Calculated properties

## Ti2Co7 (Fmmm)
SevenNet-l3i5 (machine-learned potential) results
remark: without LO-TO splitting
highest phonon wavenumber at q = 0 (without LO–TO splitting): 376 cm-1

## Rh5AgP (rhodium silver phosphide) (P4/mmm, #123)
PET-OMat-S (machine-learned potential) results
remark: without LO-TO splitting
highest phonon wavenumber at q = 0 (without LO–TO splitting): 333 cm-1